First-principles data

r2SCAN meta-GGA predicts that B2NP (P-4m2, #115) has a cell volume per atom of 8.7 A^3/atom.